Ru4CuAl3 (R-3m) by r²SCAN => density 8.678 g/cm³, mean distance to the closest neighbouring atom 2.557 angstrom, lattice parameter a 4.203 angstrom, c lattice constant 20.59 angstrom, average distance from the Ru site to the atoms in its nearest-neighbour shell 2.688 angstrom
orthorhombic CsKMgPb (Ama2, no. 40) by r²SCAN => density 3.728 g/cm³, mean distance to the closest neighbouring atom 3.390 angstrom, lattice parameter a 6.789 angstrom, lattice parameter b 9.054 angstrom, c lattice constant 11.70 angstrom, minimum Pb–neighbor distance d_min 2.831 angstrom